crystal & symmetry & system & method & remark & result \\
\hline
4H-silicon carbide & P6_3mc, #186 & vanadium-on-Si substitution, 4H, site Si_k, q = -1, 2S = 2 & r²SCAN & - & on-site spring constant k_min of vanadium in the most compliant direction 15.2 eV/Å²; middle eigenvalue of the on-site force-constant matrix of V 20.7 eV/Å²; on-site spring constant k_max of vanadium in the direction of greatest stiffness 20.7 eV/Å² \\
ZnInGaO4 & R3m & V on Ga's site, ordered model, charge +2 & r²SCAN & - & on-site spring constant k_min of vanadium in the most compliant direction 22.4 eV/Å²; middle eigenvalue of the on-site force-constant matrix of V 40.8 eV/Å²; on-site spring constant k_max of vanadium in the direction of greatest stiffness 40.8 eV/Å² \\
diamond cubic Si & Fd-3m & interstitial V, charge +2, 3 unpaired electrons & GGA-PBEsol & - & V self-force constant (same in all directions) 9.8 eV/Å² \\
MgO (magnesium oxide) & - & vanadium-on-Mg substitution, charge state 0, 3 unpaired spins & r²SCAN & - & V self-force constant (same in all directions) 18.8 eV/Å² \\
GaAs (gallium arsenide) & - & vanadium-on-Ga substitution, charge state 0, 2 unpaired spins & HSE & from a small supercell, whose images affect the defect strongly & V self-force constant (same in all directions) 11.7 eV/Å² \\